Calculated properties

* (001) SnF4, top Sn atom (originally bonded to 6 F) carrying 2 Me2amd (the surface has 2 F fewer; Me2amd = N,N'-dimethylacetamidinate), 1.65 nm^2 surface supercell: r2SCAN+rVV10 Sn Bader charge 2.52 e, Q_Bader(ligands, total) -0.59 e, Δz(Sn), outward positive 1.77 angstrom, shortest Sn–surface bond length 2.10 angstrom, residual coordination number of the Sn atom to the surface 2
* Al8SbAs7 (F-43m), Sn on As's site, an ordered alloy, on the 24g site with 4 Al neighbours at a mean 2.47 Å: DFT-r2SCAN (remark: this charge state isn't settled) Q_Bader(Sn), q = +1 -1.45 e